Calculated properties

Be2CdZn2Se5 in R3m was studied in DFT-HSE06, where its m_e* equals 0.17 mₑ.
Cu2ScLaO2Te2 in No. 99 was studied in DFT-r2SCAN, where its m_e* equals 0.87 mₑ.
Within r²SCAN+rVV10, OsTlCl6 in R-3m (remark: doubtful) is found to have a m_e* of 3.53 mₑ.
TlKO2 in No. 164 was studied in DFT-r2SCAN, where its m_e* equals 0.32 mₑ.